DFT results

When BaLa₄In₅ [No. 123] is calculated with DFT (r2SCAN), the CIE 1976 lightness is 83, the CIELAB a* is -4, the b* value is 4 and the C* is 5.